Computed values

PBE+D3(BJ) predicts that ordered Ga0.75Al0.25Te0.125Se0.875 in P3m1 (-1% equibiaxial strain in (10-10)) has a calculated band gap of 0.38 eV.